When the W(CO)₄ + NH₃ dissociation channel of the isolated W(CO)₄(NH₃) molecule is calculated with ωB97M-V//ωB97X-D3(BJ) (remark: not checked against measurements), the D_0 is 1.51 eV.

When cleavage of the COF₂–H bond in gas-phase CHF₂O (parent molecule: difluoromethoxy radical) is calculated with r2SCAN-D4//ωB97X-D3(BJ) (remark: not checked against measurements), the D_0 is 0.29 eV.

When the gas-phase dissociation Y(OH)3 → Y(OH)2 + OH is calculated with CCSD(T)//ωB97X-D3(BJ) (remark: not checked against measurements), the D_0 is 5.35 eV.

When the gas-phase dissociation iPr-fmd → (CH3)2CHNCHN + iPr (parent molecule: the neutral radical of the N,N'-diisopropylformamidinato ligand) is calculated with ωB97M-V//ωB97X-D3(BJ) (remark: not checked against measurements), the D_0 is 3.24 eV.